Q: What does HSE06-D3(BJ)//r2SCAN+rVV10 give for the reaction Zr* + 4 F* + 2 HNMe2(g) → Zr vacancy + ZrF2(NMe2)2(g) + 2 HF(g) at a top Zr atom (originally bonded to 6 F) on β-ZrF4(-111) (1.80 nm² cell) (remark: r2SCAN+rVV10 missed its lab check on which materials etch)?
A: The overall reaction energy per atom removed is 4.60 eV.

Q: What does PBEsol give for the fcc-Au Σ3 (111)/[1-10] STGB (normal tensile loading at 0 K, zero lateral strain, bicrystal of 12 sites, 2.9 Å minimum width, 14 Å GB spacing, cutoff 450 eV) (remark: not checked against measurements; usually a few % past an instability)?
A: The ideal tensile strength (the highest normal stress) is 15.0 GPa.